Compound & System & Theory & Remark & Isotropic hyperfine coupling A_iso of the ⁷³Ge nucleus [MHz] & Uniaxial part (A∥ − A_iso)/2 of the Ge-73 hyperfine tensor [MHz] \\
\hline
α-Ge & substitutional silver dopant (Ag_Ge), at the measured lattice, charge -2, spin 1/2, about Cs symmetry, nucleus: Ge with 4 Ge at 2.44 to 2.45 Å, 3.99 Å from the atom with the most spin, mean of 3 alike & r²SCAN on HSE06 geometries & probably depends on the cell's size; sensitive to the k-mesh; the isotropic part lacks core polarization & -7.52 & -1.26 \\